Task: estimate the DFT-HSE06 result for SnAuPd$_4$As$_2$ [Immm, orthorhombic].
Answer: density of states within about 0.4 eV of the Fermi level 0.321 states/eV per atom

Q: What does DFT (LDA) give for Li$_4$TeSeO$_8$ [P222$_1$, orthorhombic]?
A: The electron effective mass is 0.75 electron masses.

Q: What does SevenNet-0 (machine-learned potential) give for Al$_2$Sc$_2$YN$_5$ [C2/m, monoclinic]?
A: The volume is 11.1 Å³ per atom.

Q: What does TM give for a BiPO$_4$(100) slab [Cmcm, orthorhombic] (7.0 Å film) (remark: doubtful: it includes the strain energy of another functional's geometry)?
A: The surface energy is 0.54 J/m².

Task: estimate the DFT (LDA) result for the (010) surface of Mg2B [C2/m] (9.4 Å film) (remark: doubtful).
Answer: density of states within about 0.2 eV of the Fermi level 0.330 states/eV per atom

Q: What does DFT-HSE06 give for a film with its surfaces parallel to the (101) planes of Pt$_2$Hf (about 13 Å thick ({301} on the underlying tetragonal axes), with Ni for the outermost Pt)?
A: The work function is 4.29 eV.

Task: estimate the DFT-r2SCAN result for the (11-20) surface of CaPtZn2 [R3m] (4.4 Å film).
Answer: density of states within about 0.2 eV of the Fermi level 0.527 states/eV per atom

Task: estimate the DFT-PBEsol result for Ga$_5$N$_2$P$_2$Sb [Cm, monoclinic].
Answer: density of states within about 0.4 eV of the Fermi level 0.168 states/eV per atom

Task: estimate the HSE03 result for a neutral Zr vacancy (site 2 of 2) in Zr2Ti3NbN6 [Pmm2] (48-atom cell).
Answer: density of states within about 0.4 eV of the Fermi level 0.333 states/eV per atom

Task: estimate the r²SCAN0 result for In$_4$Bi$_3$LaO$_{12}$ [Pm, monoclinic] (remark: doubtful: it includes the strain energy of another functional's geometry).
Answer: energy of mixing from BiInO3 and LaInO3 in the Pnma structure 3.169 meV/atom

Q: What does vdW-DF-cx give for a Sr$_4$Te$_3$(11$\bar{2}$0) slab [R$\bar{3}$m, rhombohedral] (11.5 Å film) (remark: doubtful: it includes the strain energy of another functional's geometry)?
A: The surface energy is 0.67 J/m².

Task: estimate the DFT-PBEsol result for a Cu-on-Cr substitution (CuCr) in CrMo$_7$ [R$\bar{3}$m, rhombohedral] (1 in 4) (remark: doubtful).
Answer: substitution energy 0.69 eV

Q: What does DFT-HSE06 give for In$_4$Rh$_2$IrBa [R$\bar{3}$m, rhombohedral]?
A: The calculated band gap is 0.00 eV.

Task: estimate the HSE12s result for the (11-20) surface of In3Al2PSb4 [R3m] (8.8 Å film).
Answer: calculated band gap 1.43 eV

Task: estimate the MACE-MPA-0 (machine-learned potential) result for Hf substituting for Lu in LuH3 [P-3c1] (1 in 6).
Answer: substitution energy 0.86 eV

Q: What does DFT-r2SCAN give for a Cu-on-Pd substitution (CuPd) (next to 1 Te) in Pd$_{13}$Te$_3$ [Fd$\bar{3}$m, cubic] (1 in 26)?
A: The substitution energy is 0.33 eV.